Computed values

With DFT (r2SCAN), we obtain for CsScGaThTe2 (P3m1) (remark: the magnetic order is undecided) a largest local moment of 0.19 Bohr magnetons, a magnetization of 0.00 T, a magnitude of the spin polarisation P at the Fermi energy of 0.00 % and a ferromagnetic stabilization energy relative to the lowest competing magnetic order of -3.8 meV per magnetic atom.